DFT results

Task: estimate the r2SCAN+rVV10 result for a slab model of the tetragonal Hf₀.₅Zr₀.₅O₂ (101) surface (P42/nmc, free-standing, 5 cation layers) (indexed on a 3.6 × 3.6 × 5.2 Å cell, Hf and Zr in alternate planes, with 3 NH3 taken up on each face per 45 Å² cell) (remark: the same calculation in HSE06 missed its lab check; it may have no barrier to the lower form; sensitive to the arrangement of H; only metastable; the k-mesh can miss a band edge).
Answer: bulk-referenced ionization potential on the side with the higher vacuum level 5.22 eV